DFT results

Crystal & Space group & Functional & Result \\
\hline
triclinic Co$_{2}$HAsO$_{6}$ & P1, #1 & r2SCAN+U & shortest H–O distance 0.98 Å; shortest As–O distance 1.78 Å; shortest Co–O distance 1.88 Å \\
orthorhombic AlPd$_{2}$Ba$_{5}$O$_{11}$ & Pnma, #62 & r2SCAN & magnetization M 0.05 Bohr magnetons per atom \\